| crystal | space group | system | theory | result |
|---|---|---|---|---|
| LaPN2 | No. 15 | - | perturbation theory (r²SCAN) | ε_∞ used in AMSET 5.9 |
| Gd4SiS3 | R-3m | (01-18) surface | DFT-r2SCAN | E_surf 0.72 J/m² |